| formula | case | theory | remark | result |
|---|---|---|---|---|
| MoF5* → MoF4* + F* on I-precovered, Si-terminated Mo3Si(110) (5.2 I/nm²) | simulation cell of 1.35 nm² in the surface plane | harmonic transition-state theory on optB88-vdW//rev-vdW-DF2 | the same calculation in rev-vdW-DF2 missed its lab check on clean surfaces' barriers; may be too fast, as any rise to the separated fragments isn't counted | log10 kf(200 °C) in s⁻¹ 7.5; log10 kf(300 °C) in s⁻¹ 8.4; log10 kf(400 °C) in s⁻¹ 9.1; log10(reaction probability per collision from the gas) at 300 °C, site blocking by the layer ignored 0.0 |
| surface reaction CH3C(O)2CHC(O)O* + O* ⟶ CH3C(O)2CC(O)O* + OH* on the Rh(100) slab | - | harmonic transition-state theory on RPBE//rev-vdW-DF2 | - | log₁₀(k1/s⁻¹), forward step, per site with θ = 1 for each adsorbed reactant, T = 200 °C -3.6; log₁₀(k1/s⁻¹), forward step, per site with θ = 1 for each adsorbed reactant, T = 300 °C -0.7; log₁₀(k1/s⁻¹), forward step, per site with θ = 1 for each adsorbed reactant, T = 400 °C 1.3; log10 of the reverse rate coefficient in s⁻¹ per surface site at 300 °C, for unit coverages of the reacting species -1.6 |
| surface reaction NH3(ads) + Cl(ads) → NH2(ads) + HCl(ads) on Ir(111) bearing 7.8 preadsorbed Cl per nm² | simulation cell of 1.03 nm² in the surface plane | harmonic transition-state theory on rev-vdW-DF2 | this method missed its lab check on clean surfaces' barriers; the layer rearranges into a higher form than its reference, and a lower one may exist; the barrier may be too high, as the path starts above the reactants' lowest state; the search may have missed a lower arrangement of the layer | log₁₀(k1/s⁻¹), forward step, per site with θ = 1 for each adsorbed reactant, T = 200 °C -2.1; log₁₀(k1/s⁻¹), forward step, per site with θ = 1 for each adsorbed reactant, T = 300 °C 1.0; log₁₀(k1/s⁻¹), forward step, per site with θ = 1 for each adsorbed reactant, T = 400 °C 3.2; log10 of the reverse rate coefficient in s⁻¹ per surface site at 300 °C, for unit coverages of the reacting species 11.4 |
| reaction Al(CH3)2(Cp)* → Al(CH3)(Cp)* + CH3* on Al-terminated RuAl(100) | - | harmonic transition-state theory on r²SCAN+rVV10//rev-vdW-DF2 | the same calculation in rev-vdW-DF2 missed its lab check on barriers; an adsorbate's ring lies on the surface, and has nearly left its metal | log10 kf(200 °C) in s⁻¹ 4.7; log10 kf(300 °C) in s⁻¹ 6.2; log10 kf(400 °C) in s⁻¹ 7.2 |
| the reaction RuCl4* + Al* → RuCl3* + AlCl* on Ru(0001) precovered with 13.8 Al per nm² | 1.02 nm² cell | harmonic transition-state theory on optB88-vdW//rev-vdW-DF2 | the same calculation in rev-vdW-DF2 missed its lab check on clean surfaces' barriers; the surface itself rearranges; the barrier may be too low, as DFT didn't follow the whole path; may be too fast, as any rise to the separated fragments isn't counted | log₁₀(k1/s⁻¹), forward step, per site with θ = 1 for each adsorbed reactant, T = 200 °C 4.2; log₁₀(k1/s⁻¹), forward step, per site with θ = 1 for each adsorbed reactant, T = 300 °C 5.9; log₁₀(k1/s⁻¹), forward step, per site with θ = 1 for each adsorbed reactant, T = 400 °C 7.0 |
| cyclopentadienyl transfer from adsorbed Al(CH3CH(CH2)CH3)(Cp) to the Al/Ir-terminated IrAl(110) surface to leave adsorbed Al(CH3CH(CH2)CH3) | - | harmonic transition-state theory on optB88-vdW//rev-vdW-DF2 | the same calculation in rev-vdW-DF2 missed its lab check on barriers; an adsorbate's ring lies on the surface, and has nearly left its metal; the saddle is mainly another motion than the bond's breaking | log10 kf(200 °C) in s⁻¹ 5.6; log10 kf(300 °C) in s⁻¹ 7.0; log10 kf(400 °C) in s⁻¹ 8.0 |
| Al(CH3)3I* → Al(CH3)3* + I* on η2-CuAl(001) (Al/Cu-terminated, axis convention b < c < a) | - | harmonic transition-state theory on r²SCAN+rVV10//rev-vdW-DF2 | the same calculation in rev-vdW-DF2 missed its lab check on barriers; only an estimate, as no saddle converged | log10 kf(200 °C) in s⁻¹ 8.6; log10 kf(300 °C) in s⁻¹ 9.5; log10 kf(400 °C) in s⁻¹ 10.1; log10 of the reverse rate coefficient in s⁻¹ per surface site at 300 °C, for unit coverages of the reacting species 5.3 |
| elementary step Si3H8* → SiH3SiH2* + SiH3* over the Si termination of TaSi2(10-12) in the presence of preadsorbed fluorine (15.7 atoms/nm²) | simulation cell of 1.53 nm² in the surface plane | harmonic transition-state theory on rev-vdW-DF2 | this method missed its lab check on clean surfaces' barriers; the surface itself rearranges; the layer rearranges into a lower form than its reference; an adsorbed state may be short-lived; it may split as it lands; the layer has a lower arrangement that the search missed; counts from the reactant's rearranged layer; the search may have missed a lower arrangement of the layer; may include a further rebuilding of the surface; no saddle, and the path may rise further | log10 kf(200 °C) in s⁻¹ -12.9; log10 kf(300 °C) in s⁻¹ -8.1; log10 kf(400 °C) in s⁻¹ -4.7 |